First-principles data

We ran r2SCAN meta-GGA on interstitial Br diffusion in TiSi (space group Pnma, no. 62) (in its equilibrium configuration Br kicks out a host Si atom and occupies its site) (remark: not checked against measurements; the lowest interstitial has a host atom off its site, which may take a high barrier to reach; in the undisturbed crystal it would dissolve less, bind to vacancies more strongly and perhaps move faster; the small cell strains the interstitial, raising its energy; the small cell strains the saddle, raising its energy; reaching this path from the most stable site may cost more) and found that its migration barrier for diffusion along [010] (without zero-point energy) is 1.50 eV and its migration barrier for diffusion along [010] (with zero-point energy) is 1.50 eV.
We ran RPBE on rescaled r2SCAN geometries on interstitial Ar diffusion in IrSi (space group Pnma, no. 62) (the diffusing argon pushes a host silicon atom off its site and takes its place along the way) (remark: not checked against measurements; the small cell strains the interstitial, raising its energy; the small cell strains the saddle, raising its energy; a lower path may have been missed) and found that its migration barrier for diffusion along [010] (without zero-point energy) is 2.16 eV and its migration barrier for diffusion along [010] (with zero-point energy from r2SCAN) is 2.15 eV.
When interstitial Ar diffusion in RhSi (space group Pnma, no. 62) (in its equilibrium configuration Ar kicks out a host Si atom and occupies its site) is calculated with RPBE on rescaled r2SCAN geometries (remark: not checked against measurements; the small cell strains the interstitial, raising its energy; the small cell strains the saddle, raising its energy; a lower path may have been missed), the migration barrier for diffusion along [010] (without zero-point energy) is 1.31 eV and the migration barrier for diffusion along [010] (with zero-point energy from r2SCAN) is 1.30 eV.